{"compound": "BaBi2O6", "space_group": "Fddd", "system": "(010) facet, 8.1 Å slab", "method": "PBEsol", "surface formation energy [J m-2]": 0.70}
{"compound": "Mg2Rh", "space_group": "P-62m", "system": "(10-10) surface, 19.4 Å film", "method": "HSE06", "remark": "doubtful: it includes the strain energy of another functional's geometry", "surface formation energy [J m-2]": 1.20}
{"compound": "CaMgAl", "space_group": "P-62m", "system": "(10-10) facet, 20.3 Å slab", "method": "HSE06", "remark": "doubtful: it includes the strain energy of another functional's geometry", "surface formation energy [J m-2]": 0.94}
{"compound": "CaMgGe", "space_group": "Pnma", "system": "(100) facet, 11.1 Å slab", "method": "MACE-MPA-0+D3(BJ) (machine-learned potential)", "surface formation energy [J m-2]": 1.14}
{"compound": "SrPb2Te3", "space_group": "P-3m1", "system": "(11-20) facet, 11.5 Å slab", "method": "MACE-MPA-0 (machine-learned potential)", "surface formation energy [J m-2]": 0.38}
{"compound": "Rb2AgCl7", "space_group": "C2/m", "system": "(010) facet, 6.9 Å slab", "method": "PBEsol", "surface formation energy [J m-2]": 0.12}
{"compound": "La6In2Sb", "space_group": "P-62m", "system": "(10-10) facet, 15.1 Å slab", "method": "LDA", "remark": "doubtful: it includes the strain energy of another functional's geometry", "surface formation energy [J m-2]": 0.96}
{"compound": "CuInSTe", "space_group": "Cc", "system": "(010) facet, 8.2 Å slab", "method": "WC", "remark": "doubtful: it includes the strain energy of another functional's geometry", "surface formation energy [J m-2]": 0.41}
{"compound": "Ti2VN3", "space_group": "P21/m", "system": "(010) facet, 7.4 Å slab", "method": "r2SCAN", "remark": "doubtful: it includes the strain energy of another functional's geometry", "surface formation energy [J m-2]": 2.80}
{"compound": "Hf5MoRu4", "space_group": "P4/mmm", "system": "(110) facet, 6.8 Å slab", "method": "PET-OMat-S (machine-learned potential)", "surface formation energy [J m-2]": 2.18}
{"compound": "Fe2GeO5", "space_group": "Cmcm", "system": "(001) facet, 14.2 Å slab", "method": "PBEsol", "surface formation energy [J m-2]": 0.61}
{"compound": "Cs2PbCl2At2", "space_group": "I4/mmm", "system": "(100) facet, 14.1 Å slab", "method": "PET-MAD-S 1.6 (machine-learned potential)", "surface formation energy [J m-2]": 0.15}
{"compound": "Cd2HgSSe2", "space_group": "I-4m2", "system": "(100) surface, 8.5 Å film", "method": "LDA", "remark": "doubtful: it includes the strain energy of another functional's geometry", "surface formation energy [J m-2]": 0.39}
{"compound": "TaMo10", "space_group": "C2/m", "system": "(110) surface, 4.1 Å film", "method": "EAM (force field)", "surface formation energy [J m-2]": 2.60}
{"compound": "Fe2PtPdNi2", "space_group": "P4/mmm", "system": "(101) facet, 10.2 Å slab", "method": "HSE06", "remark": "doubtful: it includes the strain energy of another functional's geometry", "surface formation energy [J m-2]": 1.73}
{"compound": "Au4Al3", "space_group": "I4/mmm", "system": "(110) facet, 12.2 Å slab", "method": "HSE06", "remark": "doubtful: it includes the strain energy of another functional's geometry", "surface formation energy [J m-2]": 0.71}